Computed values

Within GGA-PBEsol, N substituting for O (site 2 of 6) in TaNbO5 (C2) (5% N) is found to have a total spin magnetic moment of the cell of 1 μB and a largest local spin magnetic moment μ_spin of 0.458 μB.
Within r²SCAN, Pt substituting for Sc (site 3 of 3) in B-type Sc2O3 (C2/m) (1 in 12) is found to have a total spin magnetic moment of the cell of 1 μB and a largest local spin magnetic moment μ_spin of 0.519 μB.
A Cd substitutional on Bi in bismuth indate (BiInO3) (Pnma) (1 of 8 replaced) was studied in LDA (remark: doubtful), where its total spin magnetic moment of the cell equals 0.000 μB and its largest local spin magnetic moment μ_spin equals 0.000 μB.
A Sr substitutional on Na in Cs2NaLi3As2 (Pm) (1 of 4 replaced) was studied in r²SCAN (remark: doubtful: the moment doesn't fit the electron count, so bands are partly filled on this k-mesh), where its total spin magnetic moment of the cell equals 0.750 μB and its largest local spin magnetic moment μ_spin equals 0.061 μB.